DFT results

Q: What does MACE-MPA-0 (machine-learned potential) give for LuNbC2 (lutetium niobium carbide) (space group R-3m, No. 166)?
A: The formation energy per atom is -0.56 eV per atom.